First-principles data

[r²SCAN+rVV10 + transition-state theory with a kT/h prefactor] trivalent silicon defect bonded to three oxygen atoms near the SiO2/Si(001) interface in model 3, 3.6 Å into the amorphous SiO2 from interface 2, total charge 0, reaction: Si• + HF → Si-F + H (remark: one path at one site in one model; the released atom ends up bonded, not free; not checked against measurements): common logarithm of the forward rate coefficient in s⁻¹, with zero-point correction, at 125 °C = 2.4, common logarithm of the forward rate coefficient in s⁻¹, with zero-point correction, at 400 °C = 6.9
[RPBE//PBE0-D3(BJ)] gas-phase reaction HCOOH → COOH + H (remark: not checked against measurements): reaction enthalpy at 298 K = 379.9 kJ mol⁻¹
[DFT-r2SCAN] boron nitride (BN) (space group F-43m, no. 216), antiphase boundary with (110) as its boundary plane, slid off the ideal structure parallel to the fault plane, biaxially compressed by 2% in that plane, fault repeat distance 30 Å (remark: not checked against measurements): calculated band gap reduction = 1.172 eV, VBM shift relative to the perfect crystal = 1.135 eV, E_CBM − E_CBM(perfect crystal) = -0.037 eV
[B2GP-PLYP-D3(BJ)//ωB97X-D3(BJ)] the gas-phase dissociation NiF(OH) → Ni(OH) + F (remark: not checked against measurements; spin-contaminated; an electronic state is unsure): energy required to break the bond at T = 0 K = 5.47 eV
[HSE06-D3(BJ)//r²SCAN+rVV10 with a CCSD(T) cluster correction] Si(100)-(2×1), with one F on each dimer atom, etch step (*Si)SiF3 + H2O(g) → *SiH + SiF3(OH)(g) (H2O breaking the last Si-Si back bond; once the site has reacted with 2 F2), 1.18 nm² cell (remark: not checked against measurements): adsorption energy E_ads before reaction (negative = exothermic) = -0.30 eV
[PBE0-D3(BJ)/SMD//B3LYP-D4 with no outer waters] aqueous conversion of [Ru(NH2OH)3(H2O)3]³⁺ (octahedral, doublet, ligand bound by 2 O on N and 1 amine N, protonated at O on N and amine N ×2) to [Ru(NH2OH)3(H2O)3]³⁺ (octahedral, doublet, ligand bound by 1 O on N and 2 amine N, protonated at O on N ×2 and amine N), ligand, in any protonation state: hydroxylamine (remark: not checked against measurements): standard Gibbs free energy change at 25 °C = -10.1 kJ mol⁻¹
[rev-vdW-DF2//r²SCAN+rVV10] (100)-oriented Si0.5Ge0.5 with a 2×1 surface whose dimer atoms each carry one Cl, etch step (*Ge)2(*SiCl)GeCl + HCl(g) → (*Ge)(*SiCl)GeCl2 + *GeH (HCl breaking the Ge-Ge back bond), scission of the 2.45 Å bond at the Ge center initially coordinated by one Cl (2.16 Å), two Ge (2.44, 2.45 Å) and one Si (2.47 Å), 1.22 nm² cell (remark: not checked against measurements; one random arrangement of the alloy): adsorption energy E_ads before reaction (negative = exothermic) = -0.15 eV, ΔE_rxn from isolated reactants to product = 0.27 eV
[B2GP-PLYP-D3(BJ)//ωB97X-D3(BJ)] gas-phase dissociative electron attachment e⁻ + Zr(vinyl)Cl3 → Zr(vinyl)Cl2⁻ (rearranged) + Cl (remark: not checked against measurements): 0 K thermochemical threshold energy = 2.68 eV
[DD-PBE0 on HSE06 geometries] monoclinic HfO2 (space group P21/c), interstitial Ti, charge +3, spin 1/2, about C1 symmetry, nucleus: Hf with 7 O at 2.02 to 2.27 Å and 1 Ti at 2.69 Å, 2.69 Å from the atom with the most spin: atomic spin population (Voronoi partitioning) = 0.036 electrons
[rev-vdW-DF2//r²SCAN+rVV10] crystalline SnF4 (space group I4/mmm), etch reaction SnF4(s) + TMEDA(g) → SnF4(TMEDA)(g) (TMEDA = tetramethylethylenediamine) (remark: only r2SCAN+rVV10 has a lab check's verdict): overall ΔE per removed atom = -0.88 eV
[PBE0-D3(BJ)//ωB97X-D3(BJ)] dissociative ionization of gaseous BS by electron impact to form B⁺ + S + 2 e⁻ (remark: not checked against measurements): 0 K thermochemical threshold energy = 14.56 eV
[r²SCAN + dilute-defect thermodynamics with r²SCAN vibrations] copper dialuminide (CuAl2) (space group I4/mcm, no. 140), Al monovacancy (remark: this method missed its lab check on diffusion in compounds): base-10 logarithm of the equilibrium number of defects per lattice site at 400 °C in the stoichiometric compound = -8.5, log10 ceq (per lattice site) at 400 °C, Al-rich by 0.2 at.% = -9.2, log10 ceq (per lattice site) at 400 °C, Cu-rich by 0.2 at.% = -7.9